hydroxylated m-HfO2(-111) with 2.3 terminal and 2.3 bridging OH groups per nm², band of the bend of OH bonded to two Hf (mixed with the skeletal bend at OH bonded to two Hf; symmetric Hf-O stretch of OH bonded to two Hf; the 5th highest in wavenumber of 5 such; 2 modes per cell) at the reacting site after the step O-H* + HfBr4 → O-HfBr3* + HBr, 1.3 nm² surface cell by GGA-PBEsol (remark: such values missed their lab check in r2SCAN+rVV10; the product may have lower forms; less sure, as it couples to atoms that were held) -> intensity-weighted band center in the harmonic approximation 480 cm-1
amorphous InGaZnO4, O atom (bonded to 1 In, 1 Ga and 1 Zn; 3.26 Å from the defect) at an O vacancy (charge +2; the missing O was bonded to 2 In and 2 Zn; nearest metals Zn at 2.0 Å, In at 2.2 Å, In at 2.5 Å, Zn at 2.6 Å and Ga at 3.1 Å) by LAK on r2SCAN geometries (remark: such values missed their lab check; a learned potential made the glass; includes a lasting rearrangement of the glass) -> ¹⁷O quadrupolar coupling constant C_Q 5.53 MHz
InP [F-43m], Sb on P's site at the intrinsic stacking fault on (111), charge 0 by HSE06 on r2SCAN geometries (VASP) (remark: not checked against measurements) -> E_seg at the site nearest the fault plane, negative for binding -0.002 eV
clean TiN(100) slab, F atom (bonded to Ti of the surface) of reacted hexafluoroacetylacetone (enol) (split into C5H2F5O2 (on Ti) and F (on Ti)), adsorption density 0.86 nm⁻² by RPBE ΔSCF on r2SCAN+rVV10 geometries (remark: not checked against measurements; other products may be lower) -> core-level F 1s binding-energy shift (relative to F bonded to C in gaseous Hhfac, 1.34 Å from its heavy neighbour, after adding the adsorbate-free surface's work function) -7.83 eV
the Σ3 (441)/(225)[1-10] asymmetric tilt grain boundary in fcc Al by r²SCAN (remark: not checked against measurements) -> work of separation of the interface 1.92 J m⁻²
Mo(2 1 0) [Im-3m, no. 229], non-reconstructed, misoriented from the (110) plane by r2SCAN+rVV10 on rescaled PBEsol geometries (remark: not checked against measurements) -> specific surface energy 3.7 J m⁻²; vs expt.: Mo (Im-3m): mean surface energy 1.96 J/m² (solid at melting point)
reaction Al(CH3)3* → Al(CH3)2* + CH3* on Al-terminated γ-TiAl(110) by harmonic transition-state theory on optB88-vdW//rev-vdW-DF2 (remark: the same calculation in rev-vdW-DF2 missed its lab check on barriers) -> log10(k_f/s⁻¹) at 200 °C 11.8, log10(k_f/s⁻¹) at 300 °C 11.8, log10(k_f/s⁻¹) at 400 °C 11.9, log10 of the site-normalized backward rate constant in s⁻¹ at unit coverages, 300 °C 10.7, log10 of the reaction probability per incident gas molecule at 300 °C 0.0
SiO2, Si primary knock-on atom (PKA), α-quartz type, PKA coordinated by 4 O, 180-atom supercell, 0 K, recoil direction [0.5 0.5 -1 -0.51], 36° from the direction to a bonded neighbor, impact parameter 0.7 Å with the O atom 3.4 Å ahead, PKA energy 39.1 eV, single trajectory by r²SCAN (remark: not checked against measurements) -> maximum potential energy along the trajectory relative to the perfect crystal 30.09 eV
Si27C18O45H54 model of porous organosilicate glass (SiCOH) with two methyls for every three silicon atoms, one H2 molecule, most favorable site in one cell, center to nearest glass atom 2.8 Å before insertion, shortest contact after insertion 2.78 Å for H–H by rev-vdW-DF2 on r2SCAN+rVV10 geometries (remark: not checked against measurements; the glass is a bond-switching model) -> dissolution energy (referenced to the free gas, negative if favorable) -0.11 eV
the gas-phase ion-pair formation e⁻ + Fe(O2CH) → Fe⁺ + O2CH⁻ + e⁻ by PBE0-D3(BJ)//ωB97X-D3(BJ) (remark: not checked against measurements; a ground state's spin is unsure) -> thermochemical threshold E_th(0 K) 8.08 eV
Al-terminated NiAl(100) slab with I substituted at one Al site 2.9 Å below the surface by RPBE on rescaled rev-vdW-DF2 geometries (remark: the same calculation in rev-vdW-DF2 missed its lab check on pure metals; the clean slab may be magnetic) -> substitutional formation energy E_f (μ_I from gaseous HI minus 1/2 H2, μ_Al from bulk solid Al) 4.78 eV
single Ir adatom at an A-type step on Ir(111) with In in every other edge site by transition-state theory on r2SCAN+rVV10 (remark: this method missed its lab check on barriers; the adatom is metastable, as it's lower once it enters or rearranges the surface; the added element's arrangement is assumed) -> adatom jump rate per path on the terrace at 25 °C 330000 s⁻¹, adatom jump rate per path on the terrace at 100 °C 7.9e+06 s⁻¹, adatom jump rate per path on the terrace at 250 °C 3e+08 s⁻¹, adatom jump rate per path on the terrace at 400 °C 2.2e+09 s⁻¹
electron-impact fragmentation of CHF=CF gas into the cation CHFC⁺ and the atomic anion F⁻, parent molecule: 1,2-difluorovinyl radical by B2GP-PLYP-D3(BJ)//ωB97X-D3(BJ) (remark: not checked against measurements) -> thermochemical threshold E_th(0 K) 12.01 eV
gaseous Al(NCO)3, name: tris(isocyanato)aluminium by ωB97M-V//ωB97X-D3(BJ) -> N 2p character of the orbital vacated on vertical ionization 62 %, O 2p character of the orbital vacated on vertical ionization 34 %, r_rms of the orbital vacated on vertical ionisation 2.9 Å
AlHCp adsorbed on Al/Ir-terminated IrAl(110) by rev-vdW-DF2 -> minimum adsorbate–surface Al–Ir distance 2.54 Å, d_min(Al_ads-Al_surf) 2.57 Å, minimum adsorbate–surface C–Ir distance 2.22 Å, minimum adsorbate–surface C–Al distance 2.27 Å, longest C–C bond in the adsorbed species 1.52 Å, internal Al-C bond length of the adsorbate 2.22 Å
clean (0001) facet of α-phase Al2O3, ordered monolayer of the phosphonic acid C11H25O4P (R-PO(OH)2 → RPO3H* + H*, R = 11-hydroxyundecyl, H* on a surface anion), 2.56 × 10¹⁴ molecules/cm², 1 per cell by optB88-vdW on rev-vdW-DF2 geometries (remark: this kind of calculation missed its lab check; such changes were mostly too negative; protons moved, so the layer isn't quite the equation's product; includes a rearrangement of the surface) -> coating-induced vacuum level shift without band bending -0.77 eV
polar orthorhombic (Pca21) HfO2 with Y on 6.25% of the cation sites and compensating vacancies on 1.56% of the O sites, (111) film at +1% biaxial strain, one quasi-random Hf30Y2O63 cell, single domain, axis 1 the long one and 3 along the polarization as counted from fluorite by r2SCAN+rVV10 (remark: not checked against measurements) -> stiffness coefficient C11 355 GPa, stiffness coefficient C22 390 GPa, stiffness coefficient C33 387 GPa, stiffness coefficient C23 123 GPa, stiffness coefficient C13 103 GPa, stiffness coefficient C12 135 GPa
Si(100)-(2×1):H with one H on each dimer atom, etch step F2(g) → F (on a further Si) + F (on its neighbour Si), with the surface's Si-Si and Si-Si parted (the first reaction of F2 near the Si-Si back bond of (*Si)2(*SiH)SiH), 1.18 nm² supercell by r2SCAN+rVV10 (remark: this method missed its lab check on barriers; another bond may react more easily; no saddle was found) -> barrier height measured from the initial state of the reaction path 0.00 eV
reaction Mo(C6H6)2* → Mo(cyclo[CCHCHCHCHCH])(C6H6)* + H* on Si-terminated hexagonal MoSi2(10-11) by harmonic transition-state theory on RPBE//rev-vdW-DF2 -> log10(k_f/s⁻¹) at 200 °C -5.9, log10(k_f/s⁻¹) at 300 °C -2.7, log10(k_f/s⁻¹) at 400 °C -0.5, log10 of the site-normalized backward rate constant in s⁻¹ at unit coverages, 300 °C -10.4, log10 of the reaction probability per incident gas molecule at 300 °C -17.8
the reaction SiCl3F* → SiCl3* + F* on Si-terminated C49-TiSi2(021) (axes a < c < b) by RPBE//rev-vdW-DF2 (remark: not checked against measurements) -> reaction energy relative to isolated adsorbed species, without coadsorbate interactions -0.12 eV
a-HfO2/1L-MoS2 heterostructure, interstitial H (charge +1; 3.7 Å into the amorphous HfO2 from the interface; nearest its centre are H at 0.0 Å, O at 1.0 Å and O at 1.4 Å) in a stack by PBEsol on HSE06+D3(BJ) geometries (remark: atoms' shifts narrowly missed their lab check; one small model of the interface) -> defect-induced initial-state O 1s CLS of a single atom at 1.0 Å from the centre of the defect 1.10 eV, defect-induced initial-state O 1s CLS of a single atom at 1.4 Å from the centre of the defect 0.45 eV, defect-induced initial-state Hf 4f CLS of a single atom at 2.3 Å from the centre of the defect 0.41 eV, defect-induced initial-state O 1s CLS of a single atom at 2.4 Å from the centre of the defect 0.25 eV, defect-induced initial-state Hf 4f CLS of a single atom at 2.5 Å from the centre of the defect 0.20 eV, defect-induced initial-state Hf 4f CLS of a single atom at 2.7 Å from the centre of the defect 0.43 eV
gas-phase dissociation dmap → (CH3)2NCH2CHO + CH3, parent molecule: 1-dimethylamino-2-propoxyl radical by ωB97M-V//ωB97X-D3(BJ) (remark: not checked against measurements) -> bond cleavage energy at 0 K 0.45 eV
Pd2/Ru(0001), putative global minimum, unreacted with the surface by r2SCAN+rVV10 (remark: this method missed its lab check; this method wrongly makes the bulk metal magnetic) -> formation energy per atom relative to the bulk metal 0.22 eV
PtO2 on Pt(111) by optB88-vdW//rev-vdW-DF2 (remark: the same calculation in rev-vdW-DF2 missed its lab check) -> adsorption energy E_ads (negative = bound) -2.96 eV, formation energy E_f with respect to solid platinum and gaseous H2O and H2 2.98 eV
GaAs [F-43m, no. 216], S on As's site at the Ga core of the perfect 60° dislocation, Burgers vector 1/2⟨110⟩, line along ⟨110⟩, glide plane (111), core structure: glide set, with a 5/7 ring and a single period, one defect per 16.0 Å of line by HSE06 on r2SCAN geometries (remark: not checked against measurements; includes the potential of a charged line, which depends on the cell) -> Fermi level above the bulk VBM at which the defect at the core changes between charge states +1 and -1 0.79 eV
oxygen vacancy defect in an amorphous HfO2 capacitor with top and bottom TiN(001) electrodes and 5.2 more oxygen atoms per nm², site in the amorphous HfO2 film with 4 Hf bonds, 8.0 Å from the electrode's outermost plane at interface 2, 8.6×10¹³ cm⁻² by HSE (remark: one site in one model; only metastable here; includes a wider rearrangement of the stack; not checked against measurements) -> defect formation energy at the electrode Fermi level, referenced to O2 molecules 4.84 eV, electrode scavenging energy for this O, substituting an interior N that is pushed to or towards the interface, negative if favorable 5.51 eV, O transfer energy from this site to the nearer interface (negative = favourable) 3.34 eV
amorphous In-Ga-Zn oxide (In:Ga:Zn = 2:1:2), O atom (bonded to 1 In and 2 Ga; 3.19 Å from the defect) at an O vacancy (charge +2; the missing O was bonded to 2 In and 2 Zn; nearest metals In at 2.4 Å, Zn at 2.7 Å, In at 2.8 Å, Zn at 3.2 Å and In at 3.6 Å) by HSE06 on r2SCAN geometries (remark: such values missed their lab check; a learned potential made the glass; includes a lasting rearrangement of the glass) -> ¹⁷O quadrupolar coupling constant C_Q 4.40 MHz
Si2H6 adsorbed on Sc/Si-terminated ScSi(010) (axes c < a < b) by detailed balance with unit sticking on RPBE//rev-vdW-DF2 (remark: the same calculation in rev-vdW-DF2 missed its lab check on binding energies) -> log10 k_des (s⁻¹) at 200 °C 7.0, log10 k_des (s⁻¹) at 300 °C 8.8, log10 k_des (s⁻¹) at 400 °C 10.1
ferroelectric LiTaO3 [R3c, no. 161], Hf replacing Li by DD-RSH-CAM (remark: spin-orbit coupling matters here, and is left out; less sure for a partly filled d or f shell) -> (+3/+2) level relative to the valence band maximum 5.98 eV, (+3/+2) level's depth below the conduction band minimum 0.64 eV
the reaction CCHCO* → CHC* + CO* on Rh(211) by harmonic transition-state theory on optB88-vdW//rev-vdW-DF2 (remark: the same calculation in rev-vdW-DF2 missed its lab check on barriers) -> log10(k_f/s⁻¹) at 200 °C 9.2, log10(k_f/s⁻¹) at 300 °C 9.9, log10(k_f/s⁻¹) at 400 °C 10.4, log10 of the site-normalized backward rate constant in s⁻¹ at unit coverages, 300 °C -0.4
otherwise clean GaN(10-10), reaction CH3* + H* → CH4(g) (recombinative desorption) at two bonded surface atoms (Al-CH3 and N-H), 1.32 nm² cell by r2SCAN+rVV10 (remark: this method missed its lab check on barriers) -> forward reaction barrier, E_a,fwd 1.90 eV
hexagonal wurtzite AlN containing yttrium on 25% of cation sites, arranged as whole columns along [0001], σ = 0, Al36Y12N48 supercell by r2SCAN+rVV10 -> ECN of Al 3.9, mean bond distance of Al to its bonded neighbours 1.910 Å, ECN of Y 4.1, mean bond distance of Y to its bonded neighbours 2.238 Å, ECN of N 3.5, mean bond distance of N to its bonded neighbours 1.939 Å